Calculated properties

With DFT-PBEsol, we obtain for Be on W's site in W (Im-3m) (remark: this method missed its lab check) an Ω_rel of -4.6 Å³, a dE_f/dε for biaxial strain in the (110) plane, tension positive of 109 meV/% and a formation energy change per unit tensile strain under [100] uniaxial stress of 42 meV/%.
Calculations on a substitutional hafnium impurity at the silicon site (HfSi) in beta-Si₃N₄ (charge -1, spin 1/2, about Cs symmetry, nucleus: N with 2 Si at 1.65 to 1.68 Å and 1 Hf at 2.00 Å, 2.0 Å from the atom with the most spin, mean of 2 alike) with DD-PBE0 on HSE06 geometries yield a ¹⁴N Fermi contact hyperfine constant of 6.05 MHz, an axial part b of the ¹⁴N hyperfine interaction (A∥ = a_iso + 2b) of 1.23 MHz, a ¹⁴N nuclear quadrupole coupling constant of 1.37 MHz and a Voronoi spin population of the atom of 0.045 electrons.
With r2SCAN-D4//ωB97X-D3(BJ), we obtain for the gas-phase dissociative electron attachment e⁻ + Mo(acac) → Mo⁻ + acac (acac: acetylacetonato) (remark: not checked against measurements; a ground state's spin is unsure) a thermochemical threshold Eth(0 K) of 2.73 eV.
With DFT-r2SCAN, we obtain for an O atom (bonded to 1 In and 3 Zn; 2.39 Å from the defect) at an O vacancy (charge +2; the missing O was bonded to 4 Zn; nearest metals Zn at 1.9 Å, Zn at 2.3 Å, Zn at 2.3 Å, Zn at 2.6 Å and Zn at 3.1 Å) in amorphous In-Zn mixed oxide with a molar In-to-Zn ratio of 1:5 (remark: not checked against measurements; a learned potential made the glass; without the cell's charged background, about 0.2 eV higher per unit of positive charge; with the core hole its sign may differ) an initial-state ΔBE(O 1s) vs. the O mean in the defect-free film of 0.25 eV and a defect-induced initial-state shift in the O 1s binding energy of the same atom of 0.31 eV.
Calculations on SiCl adsorbed on Si-terminated C54-TiSi2(111) precovered with 17.6 Si per nm² (1.36 nm² cell) with optB88-vdW//rev-vdW-DF2 (remark: the same calculation in rev-vdW-DF2 missed its lab check on clean surfaces; the surface itself rearranges; the layer rearranges into a lower form than its reference; an adsorbed state may be short-lived; the layer has a lower arrangement that the search missed; the search may have missed a lower arrangement of the layer) yield a ΔEf (vs. SiH₄(g), HCl(g), H₂(g)) of -1.53 eV and a weakening of adsorption relative to the clean surface (positive if weaker) of -0.65 eV.
Calculations on gaseous iPrCpH (name: 1-isopropylcyclopentadiene) with CCSD(T)//ωB97X-D3(BJ) yield a vertical IE of 8.26 eV and an ionization energy (adiabatic) of 8.01 eV.
Calculations on gaseous Hf(NMe2)2(OH) (name: bis(dimethylamido)(hydroxo)hafnium) with binary-encounter-Bethe (BEB) theory on Hartree-Fock orbitals with an ωB97M-V threshold (remark: not checked against measurements; Hartree-Fock's electronic state may differ from DFT's) yield a Maxwellian electron-impact ionization rate coefficient at Te = 2 eV of 1.9e-15 m³/s, a Maxwellian electron-impact ionization rate coefficient at Te = 3 eV of 8.4e-15 m³/s, a Maxwellian electron-impact ionization rate coefficient at Te = 5 eV of 3.8e-14 m³/s and a Maxwellian electron-impact ionization rate coefficient at Te = 10 eV of 1.6e-13 m³/s.
Calculations on a single Mo adatom on 1 ML pseudomorphic Co/Cu(111) with transition-state theory on RPBE with PBEsol's prefactor (remark: not checked against measurements; the added element's arrangement is assumed) yield a hopping rate per path in the easiest direction at 25 °C of 7.7e+06 s⁻¹, a hopping rate per path in the easiest direction at 100 °C of 1.1e+08 s⁻¹, a hopping rate per path in the easiest direction at 250 °C of 2.1e+09 s⁻¹ and a hopping rate per path in the easiest direction at 400 °C of 1.1e+10 s⁻¹.
Calculations on a substitutional boron impurity at the zirconium site (BZr) in monoclinic ZrO₂ (charge -1, B relaxed off the site, like an interstitial beside a vacancy, no free-carrier scattering, 1e20 defects/cm³, axes a < b < c) with PBEsol (partly with r2SCAN force constants) + T-matrix and Boltzmann transport (remark: the same calculation in r2SCAN missed its lab check on dopants that give free carriers; the defect's scattering is probably a little low; the host's anharmonic force constants fit less well than usual) yield a lattice thermal conductivity along the a axis at 300 K of 8.14 W/m·K, a lattice thermal conductivity along the b axis at 300 K of 9.56 W/m·K and a phonon thermal conductivity normal to the (001) plane at 300 K of 7.35 W/m·K.
Calculations on gaseous WOF4(AsH3) (name: (arsine)tetrafluorooxotungsten) with ωB97M-V//ωB97X-D3(BJ) (remark: not checked against measurements) yield a vertical IE of 11.29 eV, an ionization energy (adiabatic) of 9.70 eV, an E(neutral) − E(anion) with both at the neutral equilibrium geometry of 1.60 eV, an EA_ad of 2.25 eV and a vertical electron detachment energy of the anion of 2.87 eV.
With rev-vdW-DF2, we obtain for atomic Ir adsorbed on Al/Ir-terminated IrAl(110) a shortest adsorbate-to-substrate Ir–Al bond distance of 2.33 Å and a minimum Ir(ads)-Ir(surf) bond distance of 2.66 Å.
Calculations on a substitutional rhenium impurity at the gallium site (ReGa) in InGaZnO₄ (P2/m) (cation-ordered structure, total magnetic moment 2 μB for q = +2 and 3 μB for q = +1) with HISS (remark: this method missed its lab check) yield a double donor level (2+/+) above Ev of 3.22 eV and a double donor level (2+/+) below Ec of 0.83 eV.
With r2SCAN ΔSCF on r2SCAN+rVV10 geometries, we obtain for a C atom (in C2H6N; bonded to 3 H and N; C-N 1.45 Å) of the adsorbed product of the step Ta(NMe2)5 → Ta(NMe2)4* + NMe2* on uncovered (0001) face of ruthenium (at a coverage of 0.99/nm²) (remark: its lab check passed, but had no case like this; the product may have lower forms) an EB(C 1s) (EF = 0, calibrated to one experimental line) of 285.74 eV.
Calculations on the gas-phase reaction MoO2H2 → MoO2H + H with CCSD(T)//PBE0-D3(BJ) (remark: not checked against measurements) yield a ΔH_diss(298 K) of the bond of 300.6 kJ mol⁻¹.
With PBE0-D3(BJ)/SMD//B3LYP-D4, we obtain for the aqueous cleavage of the Sn-O bond of Sn(OH)3-OIn(OH)2(H2O) (a cluster model of an oxide of In, Ga, Zn or Sn, such as IGZO or ITO) by H2O2 (keeping its O-O bond) (3 additional explicit waters, etchant concentration 1 mol/L, via initial coordination of the entering group to the metal) (remark: this method missed its lab check; includes the metal's uptake of water; the metal may hold too few waters; forms with a further bridge, which can be much lower, were left out) a complexation free energy at 25 °C (reactant complex minus separated reactants) of -63.9 kJ mol⁻¹, an activation free energy from the separated reactants to the first transition state (Sn–O bond formation) at 25 °C of -50.9 kJ mol⁻¹, a G_rel of the 1st intermediate (intact bond, new metal-bound group other than H2O, T = 25 °C, referenced to separated reactants) of -76.7 kJ mol⁻¹, a ΔG(separated reactants → Int2) at 25 °C, with the bond still intact and a new ligand other than water on the metal of -79.1 kJ mol⁻¹, a free energy of the third transition state (Sn-O bond breaking) with respect to the isolated reactants at 25 °C of -38.6 kJ mol⁻¹ and a ΔG of the product complex vs. separated reactants (25 °C) of -42.4 kJ mol⁻¹.
Calculations on a C atom (in CF; bonded to F, and to 3 Al of the surface) of reacted CF2 (split into CF (on Al) and F (on Al)) on uncovered (111) face of aluminum (at a coverage of 0.91/nm²) with r2SCAN on r2SCAN+rVV10 geometries (remark: other products may be lower) yield a ground-state QTAIM charge of C of -1.28 e, a net Bader charge of the core-ionized carbon atom, core-hole charge included of -1.31 e and a Bader electron gain ΔN of the adsorbate in response to core ionization (overestimates the transferred charge) of 0.77.